Computed values

the reaction Ru(CH2CHCHCH2)(PhEt)* → Ru(CH2CHCHCH)(PhEt)* + H* on Ru(10-15), PhEt: ethylbenzene
functional: rev-vdW-DF2
C–H distance in the transition state, breaking bond: 1.50 angstrom
magnitude of the imaginary vibrational wavenumber at the saddle point, slab kept rigid: 772 cm-1
q_ads(TS), net Bader charge: -0.73 e
zero-point vibrational energy correction to the forward reaction barrier: -0.14 eV